First-principles data

GGA-PBEsol predicts that Ca<sub>2</sub>V<sub>2</sub>O<sub>7</sub> [#2] (+3% uniaxial deformation along [010], cell otherwise fixed) has an ε(0) of 15.7. GGA-PBEsol predicts that Zn4S3Se [P-4m2] (at 16 GPa) has an ε(0) of 8.1. GGA-PBEsol gives Ba<sub>2</sub>SnPbO<sub>6</sub> [#146] an ε(0) of 14.5. GGA-PBEsol gives Lu<sub>2</sub>In<sub>3</sub>Ga<sub>3</sub>N<sub>8</sub> [#156] (remark: doubtful) an ε(0) of 12.8. GGA-PBEsol gives Ca<sub>4</sub>NAsTe [#63] (remark: doubtful) an ε(0) of 28.0. r²SCAN predicts that RbZnScBr<sub>6</sub> [#149] has an ε(0) of 8.2. GGA-PBEsol gives CdZn7S5Se3 [P3m1] (remark: doubtful) an ε(0) of 9.7. r²SCAN gives InAlSe<sub>3</sub> [#9] an ε(0) of 9.7. GGA-PBEsol gives HfO<sub>2</sub> [#31] (+2.25% shear, axes [100] and [010]) an ε(0) of 20.9. In experiments on HfO2 (phase not stated), the static permittivity is 25 (gate dielectric). r²SCAN predicts that KRbCdZn2Se4 [Cm] (on the lattice of KRbMgZn2Se4) has an ε(0) of 13.5. GGA-PBEsol predicts that Cs2LiAlCl6 [Fm-3m] (at 1 GPa) has an ε(0) of 11.3. r2SCAN+D3(BJ) predicts that SrZnC<sub>2</sub>O<sub>6</sub> [#148] has an ε(0) of 11.8. GGA-PBEsol predicts that Zn<sub>3</sub>STe<sub>2</sub> [#44] (remark: doubtful) has an ε(0) of 11.2. r²SCAN gives orthorhombic LaScO<sub>3</sub> an ε(0) of 29.9. When it is measured, the static permittivity is 30 (298 K). r2SCAN+D3(BJ) gives KHBr<sub>2</sub> [#194] an ε(0) of 7.4. r²SCAN predicts that Ba<sub>2</sub>ZnCd<sub>3</sub>O<sub>6</sub> [#5] (remark: doubtful) has an ε(0) of 42.8. GGA-PBEsol predicts that LiAlSiO<sub>4</sub> [#82] has an ε(0) of 5.5. In the lab, LiAlSiO4 (β-eucryptite) shows a static permittivity of 5.5 (ceramic, 99% dense, sintered with 3% Li2O-GeO2 glass). GGA-PBEsol gives Ga<sub>2</sub>SeS<sub>2</sub> [#44] (remark: doubtful) an ε(0) of 10.6. GGA-PBEsol predicts that RbClF2 [R-3m] (on the lattice of KClF2) has an ε(0) of 5.1. r²SCAN gives Cs<sub>2</sub>NaGaH<sub>6</sub> [#225] (in the Cs<sub>2</sub>NaInH<sub>6</sub> lattice) an ε(0) of 15.0. r²SCAN predicts that Ga<sub>5</sub>AlN<sub>6</sub> [#156] has an ε(0) of 9.5. r2SCAN+D3(BJ) predicts that NaCd<sub>2</sub>GaS<sub>4</sub> [#121] has an ε(0) of 8.1. r²SCAN predicts that CuBC<sub>4</sub>N<sub>4</sub> [#215] has an ε(0) of 3.3. GGA-PBEsol gives LuAlCO [#166] an ε(0) of 22.2.